Computed values

Task: estimate the PBE0-D3(BJ)//ωB97X-D3(BJ) result for the gas-phase ion-pair formation e⁻ + InS → In⁺ + S⁻ + e⁻ (remark: not checked against measurements).
Answer: minimum energy thermochemically required for the reaction at 0 K 6.84 eV

Q: What does rev-vdW-DF2 give for CH3CNCH2_ads → CH2CNCH2_ads + H_ads on aluminum-terminated theta-phase CuAl2(001) (remark: this method missed its lab check)?
A: The activation energy from the adsorbed reactant is 1.15 eV.

Task: estimate the HISS result for substitutional N at the O site in a-InGaZnO with In:Ga:Zn = 3:1:2 (relative to half a molecule each of N2 and O2, electron chemical potential at the CBM, O site originally bonded to In at 2.08, 2.09 and 2.12 Å) (remark: a learned potential made the glass; not checked against measurements, and a related check on crystals missed; a single hole may be bound too weakly; one site in one model).
Answer: E_f (q = 0) 4.56 eV

Task: estimate the DFT (PBEsol) result for monoclinic P21/c HfO2 with 12.5% cation-site Cr doping and 3.12% of O sites vacant for charge compensation (relaxed lattice parameters and positions (zero stress), one Hf28Cr4O62 SQS, no configurational averaging) (remark: not checked against measurements; the gap is narrow, which makes responses unsure).
Answer: ε∞ (mean) 5.19

Task: estimate the scalar-relativistic Hartree-Fock result for an isolated pair of neutral Y and Nb atoms (lowest electronic state found, relative to the separate atoms) (remark: not checked against measurements).
Answer: interaction energy ΔE_int at 0.8 Å 499.3 eV, interaction energy ΔE_int at 0.9 Å 317.9 eV, interaction energy ΔE_int at 1 Å 204.6 eV, interaction energy ΔE_int at 1.1 Å 131.8 eV, interaction energy ΔE_int at 1.2 Å 85.92 eV and interaction energy ΔE_int at 1.3 Å 56.25 eV

Q: What does LAK on r2SCAN geometries give for InAs (F-43m) at 6.25% Te occupancy of the As site (1.1×10²¹ Te atoms per cm³) (periodically arranged neutral impurities, cell dimensions from r2SCAN+rVV10 for the undoped crystal, no spin-orbit interaction) (remark: not checked against measurements)?
A: The VBM energy of the doped crystal relative to the pristine VBM, after alignment at the host cores is -0.095 eV, the fraction of spectral weight preserved at the valence band edge is 99 %, the fraction of the valence band edge state on tellurium is 4.9 %, the conduction-band shift ΔEc relative to the undoped crystal, aligned at the host cores is -0.037 eV, the CBM spectral weight is 99 % and the Te character at the bottom of the conduction band is 2.1 %.

Task: estimate the LAK on r2SCAN geometries result for phosphorus-doped 3C-SiC (F-43m) with [P_Si] = 4.5×10²⁰ cm⁻³ (0.926% of that sublattice) (periodic dopants in the neutral charge state, lattice vectors of the r2SCAN-relaxed undoped host, spin-orbit effects omitted) (remark: the same calculation in HSE06 missed its lab check).
Answer: Fermi level position above the VBM 2.402 eV, m*_opt (electrons) 0.338 m0 and unscreened plasma energy ħω_p 1.35 eV

Q: What does rev-vdW-DF2 give for an ordered monolayer of the silanetriol C11H26O4Si (O-H* + R-Si(OH)3 → O-Si(OH)2R* + H2O, R = 11-hydroxyundecyl) on silanol-terminated alpha-quartz SiO2(0001) (9.7 OH nm⁻², all geminal) (molecular coverage 4.87 nm⁻², 1 per periodic cell) (remark: this kind of calculation missed its lab check; such changes were mostly too negative; the silanes aren't cross-linked; includes a rearrangement of the surface)?
A: The work function change upon coating (vacuum level shift, no band bending) is -0.92 eV.